Simulation summary

the product complex of the gas-phase reaction MoO2Br2 + SiH(NH2)3 → MoH(O)2Br + SiBr(NH2)3, singlet; second reactant: a molecular model of a hydride on nitride; surface modeled: silicon nitride / ωB97X-D3(BJ) / r_Mo–Br (bond cleaved in the reaction) 4.98 Å / Mo–Br Mayer BO (bond cleaved in the reaction) 0.00 / r_Si–H (bond cleaved in the reaction) 2.54 Å / Si–H Mayer BO (bond cleaved in the reaction) 0.06 / separation of the molybdenum and hydrogen atoms between which the reaction forms a bond 1.72 Å / bond order (Mayer) of the Mo–H bond formed on going from reactants to products 0.85
transition state of the gas-phase protolysis MoO2Br2 + (CH3)2NNH2 → MoO2(CH3N(CH3)NH)Br + HBr, along the singlet reaction coordinate / ωB97X-D3(BJ) / length of the breaking Mo–Br bond 3.73 Å / breaking-bond Mo-Br MBO 0.11 / length of the breaking H–N bond 1.15 Å / breaking-bond H-N MBO 0.58 / incipient Mo–N bond distance 2.11 Å / Mayer bond order of the incipient Mo···N bond 1.01
metathesis reaction MoBr4 + AlCl3 → MoBr3Cl + AlBrCl2 in the gas phase / ωB97X-D3(BJ) / distance between the Mo and Br atoms of the reacting bond in the first reactant 2.36 Å / Mo-Br Mayer BO (reacting bond, reactant 1) 1.17 / Hirshfeld stockholder charge of the first reactant's molybdenum atom 0.49 e / bond distance d(Al–Cl) (reactant 2, reacting bond) 2.07 Å / BO_Mayer(Al–Cl) of the reacting bond in reactant 2 1.27 / Hirshfeld charge on Al in the second reactant 0.54 e
gaseous MoBr4⁺, doublet, cation of: molybdenum tetrabromide / ωB97X-D3(BJ) / centre-to-ligand Mo–Br distance 2.293 Å / minimum Br-Mo-Br angle 107 ° / θ_max(Br–Mo–Br) 111 °
transition state for MoO2Br2 + C6H5OH → MoO2(OC6H5)Br + HBr in the gas phase, singlet path; second reactant: a molecular model of a phenolic hydroxyl; surface modeled: an oxidised carbon mask, or a resist / ωB97X-D3(BJ) / length of the breaking Mo–Br bond 2.91 Å / breaking-bond Mo-Br MBO 0.44 / length of the breaking H–O bond 1.33 Å / breaking-bond H-O MBO 0.26 / incipient Mo–O bond distance 1.99 Å / Mayer bond order of the incipient Mo···O bond 0.60
the transition state of the gas-phase protolysis MoO2Br2 + CH3CH(CH3)OH → MoO2(CH3CH(CH3)O)Br + HBr, singlet path / ωB97X-D3(BJ) / length of the breaking Mo–Br bond 2.99 Å / breaking-bond Mo-Br MBO 0.40 / length of the breaking H–O bond 1.34 Å / breaking-bond H-O MBO 0.26 / incipient Mo–O bond distance 1.95 Å / Mayer bond order of the incipient Mo···O bond 0.67
activated complex in the gas-phase protolytic reaction between MoBr4 and HI that yields MoBr3I and HBr, reaction in the triplet state / ωB97X-D3(BJ) / length of the breaking Mo–Br bond 2.57 Å / breaking-bond Mo-Br MBO 0.63 / length of the breaking H–I bond 2.34 Å / breaking-bond H-I MBO 0.17 / incipient Mo–I bond distance 2.71 Å / Mayer bond order of the incipient Mo···I bond 0.90
the gas-phase ligand exchange MoO2Br2 + Al(CH3)2Cl → MoO2BrCl + Al(CH3)2Br / ωB97X-D3(BJ) / distance between the Mo and Br atoms of the reacting bond in the first reactant 2.38 Å / Mo-Br Mayer BO (reacting bond, reactant 1) 1.03 / Hirshfeld stockholder charge of the first reactant's molybdenum atom 0.83 e / bond distance d(Al–Cl) (reactant 2, reacting bond) 2.11 Å / BO_Mayer(Al–Cl) of the reacting bond in reactant 2 1.14 / Hirshfeld charge on Al in the second reactant 0.58 e